First-principles data

According to PBE0-D3(BJ)//ωB97X-D3(BJ), the gas-phase DI channel e⁻ + SnF4(NH3) → 2e⁻ + SnF3(NH3)⁺ + F (remark: not checked against measurements) has an Eth (thermochemical, 0 K) of 12.39 eV. According to PBE0-D3(BJ)//ωB97X-D3(BJ), the gas-phase ion-pair formation e⁻ + SnH3(NHtBu) → SnH2(NHtBu)⁺ + H⁻ + e⁻ (remark: not checked against measurements) has an Eth (thermochemical, 0 K) of 8.87 eV. According to ωB97M-V//ωB97X-D3(BJ), the gas-phase ion-pair formation e⁻ + PH2(NEtMe) → PH2⁻ + NEtMe⁺ (rearranged) + e⁻ (remark: not checked against measurements) has an Eth (thermochemical, 0 K) of 6.76 eV. At the PBE0-D3(BJ)//ωB97X-D3(BJ) level, the gas-phase dissociative electron attachment e⁻ + SiS → Si⁻ + S (remark: not checked against measurements) shows an Eth (thermochemical, 0 K) of 4.72 eV. At the ωB97M-V//ωB97X-D3(BJ) level, the gas-phase dissociative ionization e⁻ + SiMe(OEt) → Si(OEt) + CH3⁺ + 2 e⁻ (remark: not checked against measurements) shows an Eth (thermochemical, 0 K) of 12.95 eV. At the B2GP-PLYP-D3(BJ)//ωB97X-D3(BJ) level, dissociative electron ionisation of an isolated W(CO)3(NH3) molecule into W(CO)3⁺, neutral NH3 and 2 outgoing electrons (remark: not checked against measurements) shows an Eth (thermochemical, 0 K) of 9.90 eV. At the ωB97M-V//ωB97X-D3(BJ) level, the gas-phase dissociative electron attachment e⁻ + SiPhCl3 → SiCl3 + Ph⁻ (remark: not checked against measurements) shows an Eth (thermochemical, 0 K) of 3.33 eV. At the CCSD(T)//ωB97X-D3(BJ) level, the dissociative attachment process e + SeO2Br → Br⁻ + SeO2 in the gas phase (remark: not checked against measurements) shows an Eth (thermochemical, 0 K) of -3.24 eV.